DFT results

Q: What does r²SCAN+rVV10 give for rhombohedral GeIn2Se2 in #160?
A: The density is 5.25 g/cm³, the energy above competing phases is 154 meV/atom and the cohesive energy is 3.32 eV/atom.

Q: What does r2SCAN give for triclinic O8Sb2Te in #2 (nonmagnetic calculation)?
A: The volume is 11.7 Å³/atom.

Q: What does r2SCAN give for Mn3N in P-4m2?
A: The shear modulus is 28 GPa and the Young's modulus is 75 GPa.

Task: estimate the r2SCAN result for triclinic Cs2Cm2O5 in #2.
Answer: volume 21.8 Å³/atom

Q: What does r²SCAN+rVV10 give for orthorhombic AsScSe3 in #62 (nonmagnetic calculation)?
A: The volume is 25.2 Å³/atom.

Task: estimate the r2SCAN result for AlRuO3 in R32.
Answer: density 6.18 g/cm³, energy above competing phases 103 meV/atom and cohesive energy 5.77 eV/atom

Q: What does r2SCAN give for the (010) facet of orthorhombic IrNiO4 in #65?
A: The work function is 6.83 eV.

Task: estimate the r2SCAN result for orthorhombic Ni4ScSi3 in #38.
Answer: energy of formation -0.69 eV/atom

Task: estimate the r2SCAN result for Mg3VO4 in Cmm2.
Answer: shear modulus 125 GPa and Young's modulus 302 GPa

Q: What does r²SCAN+rVV10 give for hexagonal RbSbZn in #194?
A: The volume is 32.9 Å³/atom.

Q: What does r2SCAN give for orthorhombic Ga2O6SiZn in #39?
A: The volume is 10.1 Å³/atom.

Task: estimate the r2SCAN result for orthorhombic FeZr in #63.
Answer: energy of formation 0.02 eV/atom

Q: What does r²SCAN+U+rVV10 give for VSiF7 in P1?
A: The density is 2.91 g/cm³ and the energy above competing phases is 23 meV/atom.

Task: estimate the HSE06 result for hexagonal WO2 (tungsten dioxide) in #194.
Answer: calculated band gap 1.68 eV

Q: What does r²SCANh give for trigonal Li2PtS3 in #162 (remark: the crystal is unstable)?
A: The energy of hydrolysis to H2S is -0.43 eV per H₂O.

Task: estimate the r²SCAN+rVV10 result for NiCu4P2 in P4/mmm.
Answer: net moment 0.00 μB/atom

Task: estimate the r2SCAN result for the (010) surface of Cr3Ta7O19 in Pm.
Answer: surface energy 1.48 J/m2

Q: What does r2SCAN give for MnGaB in C2/m?
A: The energy of formation is -0.21 eV/atom.

Q: What does r2SCAN give for monoclinic CaO5Ru in #12?
A: The volume is 12.9 Å³/atom.

Task: estimate the r2SCAN result for orthorhombic NTi4 in #64.
Answer: net moment 0.00 μB/atom

Task: estimate the r2SCAN result for monoclinic Cu5FO4 in #11.
Answer: density 5.38 g/cm³, energy above competing phases 36 meV/atom, cohesive energy 4.03 eV/atom and states at Fermi level 0.08 per eV per atom

Task: estimate the r²SCAN+rVV10 result for monoclinic Sb5Sn3Ti in #6.
Answer: density 6.90 g/cm³, energy above competing phases 42 meV/atom, cohesive energy 3.37 eV/atom and states at Fermi level 0.35 per eV per atom

Q: What does r2SCAN give for cubic As4CuFe3Mg in #215?
A: The bulk modulus is 66 GPa.

Q: What does r²SCAN+rVV10 give for triclinic Bi8Na19O40Sm13 in #1 (remark: 4f levels left out)?
A: The calculated band gap is 1.07 eV.